First-principles data

## CsRb2Ag3P2 (space group R-3m)
HSE06 hybrid DFT results
calculated smallest direct gap: 1.92 eV
calculated band gap with SOC: 1.89 eV

## SrCdSbBr (space group R-3m)
HSE06 hybrid DFT results
calculated smallest direct gap: 1.01 eV
calculated band gap with SOC: 0.77 eV
calculated direct gap Eg,dir with spin-orbit coupling included: 0.79 eV

## NbF5 (space group Pnma)
HSE06 hybrid DFT results
calculated smallest direct gap: 7.11 eV
calculated band gap with SOC: 7.10 eV

## CrVO2Br2 (space group Pmm2)
HSE06 hybrid DFT results
calculated smallest direct gap: 2.48 eV

## Na3Tl3CoBr8 (space group R-3m)
HSE06 hybrid DFT results
calculated smallest direct gap: 3.16 eV
calculated band gap with SOC: 3.11 eV

## Na2LiInSb2 (space group Ibam)
HSE06 hybrid DFT results
calculated smallest direct gap: 0.70 eV
calculated band gap with SOC: 0.22 eV
calculated direct gap Eg,dir with spin-orbit coupling included: 0.51 eV

## Ba3Pu2MoO9 (space group P2/m)
HSE06 hybrid DFT results
calculated smallest direct gap: 0.53 eV

## TlAgO2 (space group R-3m)
HSE06 hybrid DFT results
calculated smallest direct gap: 0.74 eV
calculated band gap with SOC: 0.26 eV
calculated direct gap Eg,dir with spin-orbit coupling included: 0.73 eV

## C24H26Co (space group P-1)
r2SCAN+rVV10 results
calculated smallest direct gap: 1.48 eV

## Fe2Se3 (space group C2/m)
HSE06 hybrid DFT results
calculated smallest direct gap: 0.33 eV

## LiMgCl3 (space group C2/m)
r2SCAN meta-GGA results
calculated smallest direct gap: 6.50 eV

## Cr2Ti3Nb(PO4)6 (space group P1)
HSE06 hybrid DFT results
calculated smallest direct gap: 1.36 eV

## CuCrF6 (space group R-3)
HSE06 hybrid DFT results
calculated smallest direct gap: 1.75 eV

## Cs3Bi2PuS6 (space group C2/m)
HSE06 hybrid DFT results
calculated smallest direct gap: 2.49 eV

## C14H14BrNO3 (space group P-1)
HSE06 hybrid DFT results
calculated smallest direct gap: 3.43 eV
calculated band gap with SOC: 3.38 eV

## Li2BaGeTe4 (space group I-42m)
HSE06 hybrid DFT results
calculated smallest direct gap: 0.87 eV
calculated band gap with SOC: 0.88 eV
calculated direct gap Eg,dir with spin-orbit coupling included: 0.88 eV